Calculated properties

Rb2LaBiSe4 in P2/m, Ge substituting for Bi, 1 in 4 by r2SCAN+D3(BJ)-ATM → total spin moment m<sub>s</sub> of the cell 1 Bohr magnetons, max. atomic spin moment m<sub>s</sub> 0.167 Bohr magnetons
α-Cu3V2O8 in P-1, Re substituting for V, 1 in 4 by r2SCAN → lattice parameter a 5.213 Å, cell parameter along the b axis 5.387 Å, lattice parameter c 6.565 Å, ⟨d⟩ from the doped site to its 4 NNs 1.753 Å, lattice volume change on a per-atom basis 3.201 %
trigonal HfTaSi<sub>2</sub>C<sub>4</sub>(11-20) slab in P3m1, slab thickness = 4.9 Å by PET-OMat-S (machine-learned potential) → surface formation energy 1.81 J/m2
Rb2MnHgCl6 in R-3, neutral Cl vacancy, 30-atom cell by PBEsol+DMFT (remark: not the ground state) → max. long-lived d moment (PM state) 4.828 Bohr magnetons, largest instantaneous d-shell magnetic moment 4.846 Bohr magnetons